Computed values

1. BaAuIn3 in I4mm: BEEF-vdW electronic density of states near the Fermi level (within about 0.4 eV) 0.431 states/eV per atom
2. TaCo2In in Fm-3m, (110) surface, 4.3 Å thick: DFT (r2SCAN) specific surface energy 2.0 J m⁻²
3. CaHf4S8 in R-3m, Mo_Hf center (site 1 of 2), 1 of 8 replaced: PBEsol+DMFT maximum dynamically screened moment of a d shell in the paramagnetic state 1.435 μB, largest instantaneous d-electron local moment 2.173 μB
4. Sc4Te4Se in C2/m, P_Te center (5-fold site), 1 of 12 replaced: MACE-MPA-0 (machine-learned potential) ΔE_sub -0.3 eV
5. SrGaAlS4 in P4/nbm, (101) surface, 9.2 Å thick: HSE12s+SOC E_vac − E_CBM 3.2 eV
6. HfZr12Zn3 in P4/mmm, Hf_Zr⁰ center (site 1 of 5), 32-atom supercell, referenced to the pure elements: DFT (r2SCAN) ΔEf 0.0 eV
7. TaNi in P4/mmm, neutral Ni vacancy, 32-atom cell: DFT (r2SCAN) electronic density of states near the Fermi level (within about 0.4 eV) 0.899 states/eV per atom
8. LaNiCu2 in P-1: r2SCAN+rVV10 formation energy -0.2 eV/atom
9. Ba2MgH6 in Fm-3m, (111) surface, 18.4 Å thick: PET-MAD-S 1.6 (machine-learned potential) specific surface energy 0.3 J m⁻²
10. YScAuAg in P4mm: r2SCAN-L electronic density of states near the Fermi level (within about 0.2 eV) 0.696 states/eV per atom, Fermi-surface average of vF 4.509 10⁵ m/s
11. HfV8Mo3 in P3m1: DFT (PBEsol) electronic density of states near the Fermi level (within about 0.4 eV) 0.828 states/eV per atom
12. Pt2B in P63/mmc: AM05 electronic density of states near the Fermi level (within about 0.4 eV) 0.497 states/eV per atom
13. zinc-blende AlAs in F-43m, Br substituting for As, 1 in 27: MACE-MPA-0 (machine-learned potential) ΔE_sub 0.4 eV
14. orthorhombic copper zinc silicon sulfide, O_S center (site 2 of 3), 1 of 16 replaced: hybrid DFT (HSE06) unit-cell edge length a 7.316 angstrom, cell parameter along the b axis 6.478 angstrom, cell parameter along the c axis 6.120 angstrom, avg. dopant–NN distance (4 neighbors) 2.315 angstrom, volumetric strain based on volume per atom -1.086 %
15. MgHfPt14 in P4/mmm, V_Pt⁰ center (site 5 of 5), 32-atom supercell, referenced to the pure elements: r2SCAN+SOC (remark: doubtful: it includes the strain energy of another functional's geometry) ΔEf 1.4 eV
16. Pb2AuI7 in P-1, I_i⁰ center, 30-atom supercell, referenced to the pure elements: DFT (LDA) (remark: doubtful: it includes the strain energy of another functional's geometry) ΔEf -0.2 eV
17. PtPdSn4 in P4/mmm: MS-B86bl electronic density of states near the Fermi level (within about 0.4 eV) 0.367 states/eV per atom
18. Ca2Pd2Cu in Immm, Pd_Cu⁰ center, 30 atoms per supercell: optB88-vdW electronic density of states near the Fermi level (within about 0.4 eV) 0.379 states/eV per atom
19. HfPdGa2 in Pnma: rev-vdW-DF2 calculated band-gap energy 0.0 eV
20. Y3Sc2 in R-3m, (11-20) surface, 3.4 Å thick: hybrid DFT (HSE06) WF 3.0 eV
21. KHgSe in C2/m, (001) surface, 7.2 Å thick: HSE06@PBE E_vac − E_VBM 3.7 eV
22. La5Ag4Cu in P4/mmm, (110) surface, 10.4 Å film: DFT (PBEsol) electronic density of states near the Fermi level (within about 0.2 eV) 1.105 states/eV per atom
23. Na4NpO5 in I4/m: PBEsol+U largest local magnetic moment (spin contribution) 1.014 μB
24. Hf2AgS4 in Fd-3m: DFT (LDA) electronic density of states near the Fermi level (within about 0.4 eV) 0.387 states/eV per atom
25. Ag3Cu2Al3 in R3m, (11-20) surface, 4.2 Å thick: hybrid DFT (HSE06) (remark: doubtful) electronic density of states near the Fermi level (within about 0.2 eV) 0.308 states/eV per atom
26. Ba4Sn2Bi5 in P2/m: AM05 electronic density of states near the Fermi level (within about 0.4 eV) 0.505 states/eV per atom
27. MnPd3Al4 in P4/mmm, (110) surface, 10.5 Å film: DFT (r2SCAN) calculated band-gap energy 0.0 eV
28. MgCdO2 in Pmmn, (100) surface, 9.4 Å thick: rVV10 (remark: doubtful: it includes the strain energy of another functional's geometry) specific surface energy 1.8 J m⁻²
29. Mg3La3Cu3As5P in P31m: PET-MAD-S 1.6 (machine-learned potential) formation energy -1.0 eV/atom
30. Pb7S5Se2 in P-1, (010) surface, 8.5 Å thick: DFT (r2SCAN) specific surface energy 0.4 J m⁻²
31. Ta2S3, (110)-cut slab, thickness ~11 Å, Nb replacing the outermost Ta atoms: DFT (PBEsol) E_vac − E_CBM 3.0 eV
32. AgCu3 in P4/nmm, (101) surface, 8.0 Å film: DFT (r2SCAN) WF 4.4 eV